Computed values

Ag4S2SiSnTe4 (Cm) by r²SCAN+D3(BJ) -> mean electron effective mass 0.13 m_e
GaB2P2Sb (P3m1) by HLE16 -> mean electron effective mass 0.25 m_e
BiSb5SeTe8 (Cm), 2D slab, 1 monolayer by rVV10 -> mean electron effective mass 0.10 m_e
O4S3TeZr4 (I4mm) by TASK (remark: doubtful) -> mean electron effective mass 0.43 m_e
HfS2 (hafnium disulfide) (R-3m) by rVV10 -> mean electron effective mass 0.46 m_e
ordered Sn0.75Si0.25O2 (Immm) by TASK -> mean electron effective mass 0.29 m_e
O3Sn2Zn (Pmn21) by rVV10 -> mean electron effective mass 0.39 m_e
Cs2NiPo2 (Immm) by r²SCAN+rVV10 -> mean electron effective mass 0.65 m_e
MgS2Se4Zn5 (Cm) by PBEsol -> mean electron effective mass 0.13 m_e
MgI2 (magnesium iodide) (P3m1), 2D slab, 1 monolayer by r²SCAN+D3(BJ) -> mean electron effective mass 0.39 m_e
PH4Br (phosphonium bromide) (P4/nmm), 2D slab, thickness of 2 layers by r²SCAN+D3(BJ) -> mean electron effective mass 0.84 m_e
CdMgS3SeZn2 (Pm) by HSE06 -> mean electron effective mass 0.19 m_e
Pt2Si2TiZr (R3m) by r²SCAN+SOC -> mean electron effective mass 0.48 m_e
HgMg2S4Zn (P3m1) by r²SCAN+SOC -> mean electron effective mass 0.21 m_e
Cu2Lu2PbSe6Sr (Amm2) by WC (remark: doubtful) -> mean electron effective mass 0.54 m_e
Al3As4In2P (Cm) by TM (remark: doubtful) -> mean electron effective mass 0.11 m_e
CdSr3CaO5 (Cm) by PBEsol -> mean electron effective mass 0.37 m_e
As8CdHgZn2 (C222) by r2SCAN (remark: doubtful: the gap is so narrow that the bands may be inverted) -> mean electron effective mass 0.08 m_e
AlHg4Rb2ScTe8 (P222) by r2SCAN -> mean electron effective mass 0.34 m_e
Al2S3SeTe (Cm) by r²SCAN+D3(BJ) -> mean electron effective mass 0.28 m_e
In2N4ScY (I-4m2) by WC -> mean electron effective mass 0.18 m_e
ordered Ga0.5Al0.5Sb (Pmn21) by PBEsol -> mean electron effective mass 0.14 m_e
HfS8Ti2Zr (C2/m) by rVV10 (remark: doubtful: the gap is so narrow that the bands may be inverted) -> mean electron effective mass 0.57 m_e
Bi2PoSe2 (R3m) by HSE06+D3(BJ) -> mean electron effective mass 0.13 m_e
HfZr2S3Se3 (Cm) by r²SCAN+D3(BJ) (remark: doubtful) -> mean electron effective mass 0.58 m_e
BaCuLaS3 (P21/m) by PBEsol -> mean electron effective mass 0.63 m_e
Al2Cs2P2S (C2/m) by PBEsol -> mean electron effective mass 0.40 m_e
GaGeSbSe (P3m1), 2D slab, 1 monolayer by HSE12 -> mean electron effective mass 0.17 m_e
ordered ZnTe0.25Se0.75 (R-3m) by LDA -> mean electron effective mass 0.18 m_e
Ag2VPO6 (C2/m) by r2SCAN (remark: doubtful) -> mean electron effective mass 3.59 m_e
Ta2O5 (C2/m) by PBEsol -> mean electron effective mass 0.72 m_e
ScSe3Si (R-3), 2D slab, thickness of 4 layers by rVV10 (remark: doubtful: the result may have an error that comes from the set-up or the analysis) -> mean electron effective mass 0.69 m_e